DFT results

Q: What does HSE06-D3(BJ)//r²SCAN+rVV10 give for the reaction N-H* + HfCl4 → N-HfCl3* + HCl (first ligand exchange) on AlN(10-10), with one NH2 on each top Al and one H on each top N (0.93 nm² cell) (remark: not checked against measurements; other bonds change too)?
A: The ΔE_rxn from the separated reactants to the separated products is -0.72 eV, the pre-desorption reaction energy, from separated reactants to adsorbed products is -2.03 eV and the desorption energy E_des (gaseous product) is 1.31 eV.